Calculated properties

Compound & Space group & Functional & Unscreened intraband plasma energy [eV] & Minimum unscreened ħω_p over polarizations [eV] & Lowest-energy plasmon [eV] & Plasmonic figure of merit −ε′/ε″ at 633 nm & Solar absorptance α$_{s}$ (opaque) [%] & Luminous transmittance of a 10 nm thick film [%] \\
\hline
Sc5Cu4Ga & P4/mmm & DFT (r2SCAN) & 4.51 & 3.77 & 13.27 & 0.16 & 45 & 40 \\